Calculated properties

monoclinic HfO2 [P21/c], W on Hf's site next to a vacancy of Hf, charge -1, spin 1/2, about C1 symmetry, nucleus: Hf with 7 O at 2.05 to 2.26 Å, 3.63 Å from the atom with the most spin
functional: DD-PBE0 on HSE06 geometries
remark: this charge is never the stable one
spin density integrated over the atom's Voronoi cell: 0.000 electrons

α-cristobalite SiO₂(101) surface with 4.9 single silanol groups/nm², reaction Al-O-H* + AlMe3 → Al-O-AlMe2* + CH4 (next cycle's ligand exchange; following O-H* + AlMe3 → O-AlMe2* + CH4 and then O-AlMe2* + H2O → O-AlMe(OH)* + CH4 and then O-AlMe(OH)* + H2O → O-Al(OH)2* + CH4; the grafted Al is bonded to one O and one OH of the surface), 1.63 nm² cell
functional: r²SCAN+rVV10
remark: the reference surface relaxed to a lower form; the starting fragment isn't quite the equation's
final length of the Al-O bond formed in the reaction: 1.78 Å